GGA-PBEsol run on KMnF3 (Pm-3m, No. 221), on the lattice of KCuF3 finished: total magnetic moment per atom = 1.00 Bohr magnetons per atom
rigid-ion Morse (force field) run on MnZnO2 (Cm) (remark: doubtful) finished: volume per atom = 12.7 A^3/atom
PBE+D3(BJ) run on TiSn3S4Se4 (P3m1, No. 156), -1.5% biaxial strain in the (0001) plane finished: unit cell dimension a = 3.628 angstrom, c-axis length = 23.92 angstrom, ρ = 5.165 g/cm3, average distance from each atom to its closest neighbor = 2.588 angstrom, shortest Se–X distance (X in the first shell) = 2.604 angstrom, first-shell Se bond distance (max.) = 2.676 angstrom
GGA-PBEsol run on Ni3Zn3Ge2 (Pmm2, No. 25) finished: volume per atom = 12.6 A^3/atom
MACE-MPA-0 (machine-learned potential) run on Hf2SnSiO8 (Immm, No. 71) finished: S-wave velocity of the polycrystalline material = 3.715 km s⁻¹, θD from the mean sound velocity = 547.2 K
GGA-PBE run on AgBS2 (I-42d) finished: formation energy from the elements = -0.24 eV per atom
PET-OMAD-S (machine-learned potential) run on WMoP2As2 (Cm, No. 8) finished: compression modulus = 169 GPa
GGA-PBEsol run on SrBaZr2O6 (Pmm2, No. 25) finished: formation energy from the elements = -3.37 eV per atom